DFT results

Within HISS, Nb3Ru in #225 is found to have a density of states N(E) averaged over approximately EF ± 0.2 eV of 0.502 states/eV per atom and a ⟨vF⟩ of 5.607 10⁵ m/s.
Ti3RePd2 in #123 (fixed Ti3ReNi2 cell) was studied in HISS, where its density of states N(E) averaged over approximately EF ± 0.2 eV equals 0.620 states/eV per atom.
Within HSE06, TiWCu in #129 ((110)-plane biaxial strain: +1.2%) is found to have a density of states N(E) averaged over approximately EF ± 0.2 eV of 0.396 states/eV per atom.
ZrSn in #63 was studied in r²SCAN, where its density of states N(E) averaged over approximately EF ± 0.2 eV equals 0.481 states/eV per atom.
Within GGA-PBEsol, CaLaPd2Sb2 in #164 (fixed BaLaPd2Sb2 cell) is found to have a density of states N(E) averaged over approximately EF ± 0.2 eV of 0.300 states/eV per atom.
Within r²SCAN, TaW2N3 in #155 is found to have a density of states N(E) averaged over approximately EF ± 0.2 eV of 0.456 states/eV per atom, a direction-averaged ωp of 6.643 eV, an ab-plane unscreened plasma frequency of 6.548 eV, a c-axis Drude plasma frequency of 6.830 eV, a direction-averaged ρλ of 7.089 10⁻¹⁶ Ω m² and a ρ0λ within the basal plane of 7.205 10⁻¹⁶ Ω m².
Within rVV10, Sc2TiS4 in #65 (fixed Sc2HfS4 cell) is found to have a density of states N(E) averaged over approximately EF ± 0.2 eV of 0.614 states/eV per atom, a DOS spin polarization near EF of 44.26 % and a maximum atom-resolved spin moment of 0.674 Bohr magnetons.
Within MS-PBEl, Ta5Mo in #65 is found to have a density of states N(E) averaged over approximately EF ± 0.2 eV of 1.117 states/eV per atom.